First-principles data

We ran r2SCAN+rVV10 on one triplet O2 molecule in MgAl2O4 (amorphous) (at one cell's lowest site, centred 1.63 Å from the nearest atom of the undisturbed glass, closest contact O to Mg 2.37 Å) (remark: not checked against measurements; a learned potential made the glass; bonds of the glass change; the search can miss sites where the gas takes an electron or reacts) and found that its incorporation energy E_inc (free-gas reference, negative means bound) is 0.63 eV and its ZPE correction to E_sol is 0.04 eV. When one N2 molecule in borosilicate glass with a 4:15 molar ratio of boron to silicon (model composition Si30B8O72) (at one cell's lowest site, centred 3.52 Å from the nearest atom of the undisturbed glass, closest contact N to O 3.24 Å) is calculated with PBE0-D3(BJ) on r2SCAN+rVV10 geometries (remark: not checked against measurements; the glass is a bond-switching model), the incorporation energy E_inc (free-gas reference, negative means bound) is -0.32 eV. When the V_Si–F complex in hexagonal pentatitanium trisilicide (space group P6_3/mcm) (F next to 3 Ti, including the vacancy's formation, F taken from F2 gas, removed Si referred to the pure element) is calculated with RPBE on rescaled r2SCAN geometries (remark: not checked against measurements), the E_sol (no ZPE) is 0.06 eV and the zero-point-corrected dissolution energy (zero-point term from r²SCAN) is 0.08 eV. When Au substituting for Mo in hexagonal molybdenum monocarbide (space group P-6m2) is calculated with DFT (r2SCAN) (remark: not checked against measurements), the defect formation energy of dissolved Au, chemical potentials fixed by bulk Au and bulk Mo is 5.03 eV. When Cd on W's site in WN (space group Pm-3m) (rich limits set by the pure elements or spontaneous vacancies, ignoring other compounds) is calculated with RPBE on r2SCAN geometries (remark: not checked against measurements), the solution energy of Cd under W-rich conditions, relative to bulk Cd is 4.24 eV and the solution energy of Cd under N-rich conditions, relative to bulk Cd is 3.77 eV. We ran PBEsol on r2SCAN geometries on Pt substituting for Si in orthorhombic zirconium disilicide (space group Cmcm) (the lowest of the inequivalent sites) (remark: not checked against measurements) and found that its defect formation energy of dissolved Pt, chemical potentials fixed by bulk Pt and bulk Si is -0.82 eV. We ran DFT (r2SCAN) on Mg substituting for Nb in hexagonal niobium disilicide (space group P6_222) (remark: not checked against measurements) and found that its defect formation energy of dissolved Mg, chemical potentials fixed by bulk Mg and bulk Nb is 3.01 eV. We ran HSE06 on r2SCAN geometries on an extra Pt atom in organosilicate glass (SiCOH) with CH2 as a quarter of its bridges (charge 0, mean over cells' lowest sites) (remark: not checked against measurements; the glass is a bond-switching model) and found that its solution energy relative to a free Pt atom is -2.69 eV. We ran r2SCAN+rVV10 on one CH4 molecule in GeS2 (amorphous) (at one cell's lowest site, centred 3.81 Å from the nearest atom of the undisturbed glass, closest contact H to S 3.12 Å) (remark: not checked against measurements; a learned potential made the glass) and found that its incorporation energy E_inc (free-gas reference, negative means bound) is -0.33 eV and its ZPE correction to E_sol is 0.03 eV. When one NO molecule in amorphous organosilicate dielectric (SiCOH) containing one -CH3 group per silicon atom (simulated as Si22C22O33H66) (at one cell's lowest site, centred 2.36 Å from the nearest atom of the undisturbed glass, closest contact O to H 2.67 Å) is calculated with r2SCAN on r2SCAN+rVV10 geometries (remark: not checked against measurements; the glass is a bond-switching model; the search can miss sites where the gas takes an electron or reacts), the incorporation energy E_inc (free-gas reference, negative means bound) is -0.10 eV. When one Cl2 molecule in SiO2 (amorphous, Si:OH = 6:1, model formula Si36O75H6) (at one cell's lowest site, centred 2.95 Å from the nearest atom of the undisturbed glass, closest contact Cl to O 2.91 Å) is calculated with PBE0-D3(BJ) on r2SCAN+rVV10 geometries (remark: not checked against measurements; the glass is a bond-switching model), the incorporation energy E_inc (free-gas reference, negative means bound) is -0.27 eV. When Na substituting for Ni in cubic nickel disilicide (space group Fm-3m) is calculated with RPBE on r2SCAN geometries (remark: not checked against measurements), the defect formation energy of dissolved Na, chemical potentials fixed by bulk Na and bulk Ni is 5.79 eV. We ran PBEsol on r2SCAN geometries on an extra Mg atom in amorphous Pd80Si20 (relaxed from the largest voids, mean over sites) (remark: not checked against measurements; a learned potential made the glass) and found that its dissolution energy relative to bulk Mg is -0.92 eV. When Re on V's site in V2N (space group P-31m) is calculated with optB86b-vdW on r2SCAN geometries (remark: not checked against measurements), the defect formation energy of dissolved Re, chemical potentials fixed by bulk Re and bulk V is 1.70 eV. We ran PBEsol on r2SCAN geometries on interstitial Rh in TaN (space group P-6m2) (remark: not checked against measurements) and found that its dissolution energy of Rh, referenced to bulk Rh is 10.95 eV. When P trapped at a vacancy of V in VSi2 (space group P6222) (P next to 8 Si and 4 V, one Si atom moved from its own site to a site of V, including the vacancy's formation, P taken from P2 gas, removed V referred to the pure element) is calculated with r2SCAN+rVV10 on rescaled r2SCAN geometries (remark: not checked against measurements), the E_sol (no ZPE) is 3.25 eV and the zero-point-corrected dissolution energy (zero-point term from r²SCAN) is 3.29 eV. When Cd substituting for Al in hexagonal vanadium aluminum carbide (space group P6_3/mmc) is calculated with RPBE on r2SCAN geometries (remark: not checked against measurements), the defect formation energy of dissolved Cd, chemical potentials fixed by bulk Cd and bulk Al is 1.25 eV. We ran DFT (r2SCAN) on Ge substituting for Mo in cubic AlMo3 (space group Pm-3n) (remark: not checked against measurements) and found that its defect formation energy of dissolved Ge, chemical potentials fixed by bulk Ge and bulk Mo is 1.68 eV. When a single Rh interstitial in borosilicate glass containing four B per 15 Si atoms (charge +1, Fermi level at mid-gap, mean over cells' lowest sites) is calculated with PBEsol on r2SCAN geometries (remark: not checked against measurements; the glass is a bond-switching model), the dissolution energy relative to bulk Rh is 4.99 eV and the solution energy relative to a free Rh atom is -1.69 eV. We ran PBEsol on r2SCAN geometries on Pd on N's site in ZrN (space group Fm-3m) (remark: not checked against measurements) and found that its E_sol(Pd) vs. bulk Pd and N2 is 6.07 eV. When Ca substituting for Al in cubic scandium trialuminide (space group Pm-3m) (rich limits set by the pure elements or spontaneous vacancies, ignoring other compounds) is calculated with DFT (r2SCAN) (remark: not checked against measurements), the solution energy of Ca under Al-rich conditions, relative to bulk Ca is 2.10 eV and the solution energy of Ca under Sc-rich conditions, relative to bulk Ca is 1.45 eV. We ran r2SCAN+rVV10 on rescaled r2SCAN geometries on Cl trapped at a vacancy of C in Ti2CN (space group I41/amd) (Cl next to 6 Ti and 5 N and 7 C, one N atom moved from its own site to a site of C, including the vacancy's formation, Cl taken from Cl2 gas, removed C referred to the pure element) (remark: not checked against measurements) and found that its E_sol (no ZPE) is 1.63 eV and its zero-point-corrected dissolution energy (zero-point term from r²SCAN) is 1.68 eV. We ran PBEsol on r2SCAN geometries on an extra Ir atom in amorphous SiOCN with 11% H (charge -1, Fermi level at mid-gap, mean over cells' lowest sites) (remark: not checked against measurements; the glass is a bond-switching model) and found that its dissolution energy relative to bulk Ir is 3.09 eV and its solution energy relative to a free Ir atom is -5.28 eV. When an extra In atom in amorphous La2Si2O7 (charge +1, Fermi level at mid-gap, mean over cells' lowest sites) is calculated with PBEsol on r2SCAN geometries (remark: not checked against measurements; a learned potential made the glass), the dissolution energy relative to bulk In is 0.57 eV and the solution energy relative to a free In atom is -2.15 eV. When interstitial Au in amorphous SiO2 (charge +1, Fermi level at mid-gap, mean over cells' lowest sites) is calculated with HSE06 on r2SCAN geometries (remark: not checked against measurements; a learned potential made the glass), the solution energy relative to a free Au atom is -0.22 eV. We ran r2SCAN+rVV10 on rescaled r2SCAN geometries on N trapped at a vacancy of Co in CoSi (space group P213) (N next to 3 Si and 1 Co, including the vacancy's formation, N taken from NH3 with release of H2, removed Co referred to the pure element) (remark: not checked against measurements) and found that its E_sol (no ZPE) is 4.36 eV and its zero-point-corrected dissolution energy (zero-point term from r²SCAN) is 3.94 eV. When Ir substituting for P in hexagonal molybdenum phosphide (space group P-6m2) is calculated with DFT (r2SCAN) (remark: not checked against measurements), the defect formation energy of dissolved Ir, chemical potentials fixed by bulk Ir and bulk P is 4.01 eV. When a Br interstitial in cubic rhodium aluminide (space group Pm-3m) (most stable site, Br next to 2 Al and 4 Rh, Br taken from HBr with release of H2) is calculated with RPBE on rescaled r2SCAN geometries (remark: not checked against measurements; the small cell strains the interstitial, raising its energy), the E_sol (no ZPE) is 9.29 eV and the zero-point-corrected dissolution energy (zero-point term from r²SCAN) is 9.31 eV. We ran PBEsol on r2SCAN geometries on Ir substituting for Ti in hexagonal titanium diboride (space group P6/mmm) (rich limits set by the pure elements or spontaneous vacancies, ignoring other compounds) (remark: not checked against measurements; may not be converged with the cell's size) and found that its solution energy of Ir under Ti-rich conditions, relative to bulk Ir is 5.12 eV and its solution energy of Ir under B-rich conditions, relative to bulk Ir is 1.74 eV. When interstitial Be in NiSi (space group Pnma) is calculated with PBEsol on r2SCAN geometries (remark: not checked against measurements), the dissolution energy of Be, referenced to bulk Be is 1.00 eV. When Pd substituting for Os in cubic AlOs (space group Pm-3m) is calculated with RPBE on r2SCAN geometries (remark: not checked against measurements), the defect formation energy of dissolved Pd, chemical potentials fixed by bulk Pd and bulk Os is -1.11 eV. When interstitial Be in amorphous Ru50Ta50 (relaxed from the largest voids, mean over sites) is calculated with DFT (r2SCAN) (remark: not checked against measurements; a learned potential made the glass), the dissolution energy relative to bulk Be is -0.54 eV and the dissolution energy at the saddle point of the lowest-barrier hop, relative to bulk Be is 0.72 eV.